Calculated properties

We ran r2SCAN+rVV10 on C12I4F6 (space group P21212, #18) and found that its C 2p orbital occupancy per atom is 2.4, its C 2p-band center vs. VBM (occupied states) is -5.48 eV, its I 5p orbital occupancy per atom is 4.8, its I 5p-band center vs. VBM (occupied states) is -1.55 eV, its F 2p orbital occupancy per atom is 5.2 and its F 2p-band center vs. VBM (occupied states) is -6.21 eV.
We ran r2SCAN+rVV10 on C14H12CdN8S2 (space group P-1, #2) and found that its H 1s orbital occupancy per atom is 0.7, its H 1s-band center vs. VBM (occupied states) is -5.59 eV, its S 3p orbital occupancy per atom is 4.4 and its S 3p-band center vs. VBM (occupied states) is -2.09 eV.
When Cu3Sb(PO4)4 (space group Pm, #6) is calculated with DFT-r2SCAN, the Cu 3d orbital occupancy per atom is 9.1, the Cu 3d-band center vs. VBM (occupied states) is -2.69 eV, the Sb 5s orbital occupancy per atom is 0.7, the Sb 5s-band center vs. VBM (occupied states) is -11.38 eV, the Sb 5p orbital occupancy per atom is 1.1 and the Sb 5p-band center vs. VBM (occupied states) is -7.93 eV.
When Ba2GaUO6 (space group Fm-3m) is calculated with r2SCAN+U, the U 6d orbital occupancy per atom is 1.8, the U 6d-band center vs. VBM (occupied states) is -3.77 eV, the U 5f orbital occupancy per atom is 2.6, the U 5f-band center vs. VBM (occupied states) is -1.58 eV, the O 2p orbital occupancy per atom is 4.9 and the O 2p-band center vs. VBM (occupied states) is -2.74 eV.
When La3GaO6 (space group Cmc21, #36) is calculated with DFT-r2SCAN, the La 5d orbital occupancy per atom is 1.1, the La 5d-band center vs. VBM (occupied states) is -1.79 eV, the La 4f orbital occupancy per atom is 0.2, the La 4f-band center vs. VBM (occupied states) is -0.91 eV, the Ga 4s orbital occupancy per atom is 0.5 and the Ga 4s-band center vs. VBM (occupied states) is -4.65 eV.
When Mg4ScS5 (space group I4/mmm, #139) is calculated with DFT-r2SCAN, the Sc 3d orbital occupancy per atom is 2.0, the S 3p orbital occupancy per atom is 5.3 and the occupied S 3p band centre relative to EF is -5.51 eV.
We ran r2SCAN+rVV10 on Ag2GeF8 (space group C2/m, #12) and found that its F 2p orbital occupancy per atom is 5.6 and its F 2p-band center vs. VBM (occupied states) is -3.30 eV.
We ran DFT-r2SCAN on RbInMo2O8 (space group Pnma, #62) and found that its Mo 4d orbital occupancy per atom is 3.4, its Mo 4d-band center vs. VBM (occupied states) is -3.33 eV, its O 2p orbital occupancy per atom is 4.8 and its O 2p-band center vs. VBM (occupied states) is -1.67 eV.
When Ta2Co3Ir3 (space group Pmmm, #47) is calculated with DFT-r2SCAN, the Ta 5d orbital occupancy per atom is 4.0, the occupied Ta 5d band centre relative to EF is -3.52 eV, the Co 3d orbital occupancy per atom is 7.8, the occupied Co 3d band centre relative to EF is -2.01 eV, the Ir 5d orbital occupancy per atom is 7.9 and the occupied Ir 5d band centre relative to EF is -3.52 eV.
We ran DFT-r2SCAN on ordered Mg0.25Zn0.75Ag (space group Pmm2, #25) and found that its Ag 4d orbital occupancy per atom is 9.9, its occupied Ag 4d band centre relative to EF is -5.23 eV, its Zn 3d orbital occupancy per atom is 10 and its occupied Zn 3d band centre relative to EF is -7.77 eV.
When Mn4Zn5Ga2 (space group P2/m) is calculated with DFT-r2SCAN, the Ga 4p orbital occupancy per atom is 2.9 and the occupied Ga 4p band centre relative to EF is -4.13 eV.
When YAuGa6 (space group P4/mmm) is calculated with DFT-r2SCAN, the Y 4d orbital occupancy per atom is 2.0, the occupied Y 4d band centre relative to EF is -2.80 eV, the Au 5d orbital occupancy per atom is 9.5, the occupied Au 5d band centre relative to EF is -6.08 eV, the Ga 4s orbital occupancy per atom is 1.1 and the occupied Ga 4s band centre relative to EF is -7.00 eV.